According to r²SCAN on HSE06 geometries, Ta on Al's site in wurtzite AlN in P63mc (charge 0, spin 1, about C3v symmetry, nucleus: Al with 4 N at 1.87 to 1.91 Å, 3.31 Å from the atom with the most spin, mean of 3 alike) has a net spin on the atom (in its Voronoi cell) of 0.012 electrons.
At the DD-PBE0 on HSE06 geometries level, N on C's site next to a vacancy of Si in 3C-SiC in F-43m (3C polytype, charge -1, spin 1, about C3v symmetry, nucleus: Si with 4 C at 1.82 to 1.91 Å, 1.82 Å from the atom with the most spin, mean of 3 alike) shows a net spin on the atom (in its Voronoi cell) of 0.004 electrons.
According to r²SCAN on HSE06 geometries, Crᵢ-Ga_Si in diamond cubic elemental silicon in Fd3̄m (charge +1, spin 2, about Cs symmetry, nucleus: Ga with 4 Si at 2.33 to 2.54 Å and 1 Cr at 2.46 Å, part of the defect, 2.46 Å from the atom with the most spin) has a net spin on the atom (in its Voronoi cell) of -0.016 electrons.
At the PBEsol on HSE06 geometries level, Hᵢ-B_In in zinc-blende indium monophosphide in F4̄3m (charge 0, spin 1/2, about C3v symmetry, nucleus: P with 4 In at 2.55 to 2.56 Å, 4.02 Å from the atom with the most spin, mean of 3 alike) (remark: this charge is never the stable one) shows a net spin on the atom (in its Voronoi cell) of 0.026 electrons.
According to r²SCAN on HSE06 geometries, Ni on B's site in BN in F-43m (charge +1, spin 1, about Cs symmetry, nucleus: Ni with 4 N at 1.77 Å, part of the defect and with the most spin) has a net spin on the atom (in its Voronoi cell) of 1.207 electrons.
According to PBEsol on HSE06 geometries, V_O-V_O in zircon (ZrSiO₄) (charge -3, spin 1/2, about C1 symmetry, nucleus: Zr with 6 O at 2.13 to 2.72 Å and 1 Zr at 3.09 Å, 3.09 Å from the atom with the most spin) has a net spin on the atom (in its Voronoi cell) of 0.200 electrons.
According to PBEsol on HSE06 geometries, In on Ge's site next to a vacancy of Ge in diamond-cubic Ge in Fd-3m (at the measured lattice, charge 0, spin 1/2, about C2h symmetry, nucleus: Ge with 4 Ge at 2.45 to 2.46 Å, 6.34 Å from the atom with the most spin, mean of 2 alike) (remark: probably depends on the cell's size; sensitive to the k-mesh) has a net spin on the atom (in its Voronoi cell) of 0.005 electrons.
According to HSE06, the In_Hf defect in ferroelectric orthorhombic hafnium(IV) oxide (charge +1, spin 1, about C1 symmetry, nucleus: Hf with 7 O at 2.03 to 2.18 Å, 3.16 Å from the atom with the most spin) (remark: a lower, rearranged state exists; the electron may be partly the host's own) has a net spin on the atom (in its Voronoi cell) of -0.024 electrons, a net s spin on the atom (in its PAW sphere) of -0.001 electrons, a net p spin on the atom (in its PAW sphere) of -0.001 electrons and a net d spin on the atom (in its PAW sphere) of -0.023 electrons.
At the HSE06 level, the Fe_Si defect in zinc-blende SiGe in F4̄3m (an ordered alloy, charge 0, spin 2, about C3v symmetry, nucleus: Si with 4 Ge at 2.40 to 2.42 Å, 3.92 Å from the atom with the most spin, mean of 3 alike) shows a net spin on the atom (in its Voronoi cell) of 0.008 electrons, a net s spin on the atom (in its PAW sphere) of 0.002 electrons and a net p spin on the atom (in its PAW sphere) of 0.003 electrons.
According to r²SCAN on HSE06 geometries, Li_Ga-C_O in monoclinic gallium sesquioxide (charge +1, spin 1/2, on the Ga site with 6 O at a mean 2.00 Å and the O site with 4 Ga at a mean 2.01 Å, about Cs symmetry, nucleus: C with 2 O at 1.39 Å, 1 Ga at 2.01 Å and 1 Li at 2.11 Å, part of the defect and with the most spin) (remark: this charge is never the stable one) has a net spin on the atom (in its Voronoi cell) of 0.601 electrons.
According to r²SCAN on HSE06 geometries, Hᵢ-Ti_Hf in hafnium zirconate (HfZrO₄) in Pc (polar orthorhombic phase, Hf and Zr in alternate (001) planes, charge -3, spin 1, about C1 symmetry, nucleus: Hf with 7 O at 2.06 to 2.23 Å, 3.47 Å from the atom with the most spin) has a net spin on the atom (in its Voronoi cell) of 0.009 electrons.
According to HSE06, V_P-Mg_Ga in cubic gallium monophosphide (charge -1, spin 1/2, about Cs symmetry, nucleus: Ga with 4 P at 2.36 to 2.37 Å, 3.98 Å from the atom with the most spin) has a net spin on the atom (in its Voronoi cell) of 0.015 electrons, a net s spin on the atom (in its PAW sphere) of 0.005 electrons, a net p spin on the atom (in its PAW sphere) of 0.007 electrons and a net d spin on the atom (in its PAW sphere) of 0.002 electrons.
At the PBEsol on HSE06 geometries level, Si_As-Ga_As in cubic gallium monoarsenide (charge 0, spin 1/2, about C1 symmetry, nucleus: Ga with 3 Ga at 2.39 to 2.52 Å, part of the defect and with the most spin) (remark: sensitive to the k-mesh) shows a net spin on the atom (in its Voronoi cell) of 0.171 electrons.
According to r²SCAN on HSE06 geometries, Sr_La-F_O in hexagonal lanthanum sesquioxide in P3̄m1 (charge +1, spin 1/2, on the O site with 6 La at a mean 2.73 Å, about C1 symmetry, nucleus: La with 7 O at 2.29 to 2.82 Å, 2.82 Å from the atom with the most spin) (remark: a lower, rearranged state exists) has a net spin on the atom (in its Voronoi cell) of -0.001 electrons.
At the r²SCAN on HSE06 geometries level, As on C's site next to interstitial C in C in Fd-3m (charge 0, spin 1/2, about Cs symmetry, nucleus: C with 3 C at 1.33 to 1.40 Å, part of the defect and with the most spin) (remark: its atoms moved far from the named sites) shows a net spin on the atom (in its Voronoi cell) of 0.665 electrons.
According to HSE06, Zr_Y-Si_Y in cubic yttrium sesquioxide (charge +1, spin 1/2, on the Y site with 6 O at a mean 2.28 Å and the Y site with 6 O at a mean 2.28 Å, about C1 symmetry, nucleus: Zr with 6 O at 2.05 to 2.76 Å, part of the defect and with the most spin) (remark: this charge is never the stable one) has a net spin on the atom (in its Voronoi cell) of 0.453 electrons, a net s spin on the atom (in its PAW sphere) of 0.047 electrons, a net p spin on the atom (in its PAW sphere) of 0.004 electrons, a net d spin on the atom (in its PAW sphere) of 0.226 electrons and a net f spin on the atom (in its PAW sphere) of 0.001 electrons.
According to DD-PBE0 on HSE06 geometries, the W_Ti defect in antiferrodistortive strontium titanium trioxide (charge +1, spin 1/2, about C1 symmetry, nucleus: W with 6 O at 1.88 to 1.97 Å, part of the defect and with the most spin) (remark: some of the distortion may be the host's own) has a net spin on the atom (in its Voronoi cell) of 0.359 electrons.
At the r²SCAN on HSE06 geometries level, the Sc_Zr defect in monoclinic zirconium(IV) oxide in P2₁/c (charge +1, spin 1, about C1 symmetry, nucleus: Sc with 7 O at 2.10 to 2.22 Å, part of the defect, 2.16 Å from the atom with the most spin) (remark: a lower, rearranged state exists) shows a net spin on the atom (in its Voronoi cell) of -0.018 electrons.
According to PBEsol on HSE06 geometries, the Os_Ga defect in hexagonal gallium mononitride (charge 0, spin 1/2, about Cs symmetry, nucleus: Os with 4 N at 1.98 to 2.07 Å, part of the defect and with the most spin) has a net spin on the atom (in its Voronoi cell) of 0.518 electrons.
At the HSE06 level, S_O-Al_Si in alpha-quartz silicon(IV) oxide (charge +2, spin 1/2, about C1 symmetry, nucleus: Si with 3 O at 1.58 to 1.59 Å and 1 S at 2.35 Å, 2.35 Å from the atom with the most spin) shows a net spin on the atom (in its Voronoi cell) of 0.000 electrons, a net s spin on the atom (in its PAW sphere) of -0.002 electrons and a net p spin on the atom (in its PAW sphere) of -0.004 electrons.
According to r²SCAN on HSE06 geometries, Os on Si's site in β-Si3N4 in P63/m (charge +1, spin 1/2, about Cs symmetry, nucleus: Si with 4 N at 1.73 to 1.75 Å, 3.26 Å from the atom with the most spin, mean of 2 alike) has a net spin on the atom (in its Voronoi cell) of 0.008 electrons.
At the r²SCAN on HSE06 geometries level, Ge on Al's site next to Ge on Al's site in alpha-Al2O3 in R-3c (charge +1, spin 1/2, about C3 symmetry, nucleus: O with 3 Al at 1.85 to 2.00 Å and 1 Ge at 1.89 Å, 1.89 Å from the atom with the most spin, mean of 3 alike) (remark: this charge is never the stable one) shows a net spin on the atom (in its Voronoi cell) of 0.108 electrons.